DFT results

Pb3Li8 (space group #166)
functional: PBEsol with spin–orbit coupling
relative increase in electrical resistivity with temperature at 300 K: 0.37 % per K
77 K resistivity: 4.5 μΩ cm
electrical resistivity ρ at 300 K of a 8 nm wire oriented along the most favourable of the three axes: 44 μΩ cm
300 K current-weighted mean free path of conduction electrons: 9.4 nm
Drude lifetime τD at T = 300 K: 13 fs
carrier thermal conductivity at 300 K according to the Wiedemann–Franz law: 27 W/(m K)

CsSbS6 (space group #14)
functional: r²SCAN+rVV10 and r²SCAN
vibrational frequency with the highest IR intensity: 273 1/cm
intensity of the strongest IR band: 216 km/mol
total intensity of the IR-active modes: 1253 km/mol
frequency of the highest polar LO mode: 487 1/cm